First-principles data

We ran PET-OMAD-S+D3(BJ) (machine-learned potential) on Zr substituting for Sn (Zr_Sn) in TiSnS3Se (P3m1) (1 of 4 replaced) and found that its substitution energy is -2.8 eV. We ran DFT (PBE) on Au substituting for Ru (Au_Ru) in ZrRuP (zirconium ruthenium phosphide) (P31m) (1 of 9 replaced) and found that its substitution energy is 1.4 eV. When Sb substituting for Sn (Sb_Sn) in GeSiCSn (R3m) (1 of 7 replaced) is calculated with r2SCAN meta-GGA (remark: doubtful: it includes the strain energy of another functional's geometry), the substitution energy is 1.4 eV. We ran DFT (PBEsol) on Cd substituting for Hg (Cd_Hg) in HgTi3 (Pm-3m) (1 of 8 replaced) (remark: doubtful: it includes the strain energy of another functional's geometry) and found that its substitution energy is 0.8 eV. When Nb substituting for Mo (Nb_Mo) in α-sodium molybdate (1 of 8 replaced) is calculated with DFT (PBEsol), the substitution energy is 1.1 eV. We ran r2SCAN+rVV10 on Sb substituting for Te (Sb_Te) in HgZnSeTe (P3m1) (1 of 9 replaced) (remark: doubtful: it includes the strain energy of another functional's geometry) and found that its substitution energy is 0.9 eV. We ran DFT (PBE) on As substituting for Se (As_Se) (site 1 of 2) in Cd3S2Se (Cm) (1 of 6 replaced) (remark: doubtful: it includes the strain energy of another functional's geometry) and found that its substitution energy is 2.1 eV. We ran PET-OMat-S (machine-learned potential) on Sr substituting for Y (Sr_Y) in LaYAl2O6 (R32) (1 of 4 replaced) and found that its substitution energy is 2.3 eV. We ran DFT-LDA on Ag substituting for Ni (9-fold site) in Ni2Al5 (P63/mmc) (1 in 8) (remark: doubtful: it includes the strain energy of another functional's geometry) and found that its substitution energy is 2.4 eV. We ran DFT (PBEsol) on Al substituting for Hg in Cd3HgS4 (Amm2) (1 in 4) and found that its substitution energy is -1.4 eV. We ran DFT (PBEsol) on Mo substituting for Ta (Mo_Ta) in Ta2O5 (tantalum pentoxide) (Cmmm) (1 of 8 replaced) and found that its substitution energy is 3.7 eV. We ran PET-OMAD-S+D3(BJ) (machine-learned potential) on Bi substituting for Se (Bi_Se) in Te2Se (C2) (1 of 8 replaced) and found that its substitution energy is 0.1 eV.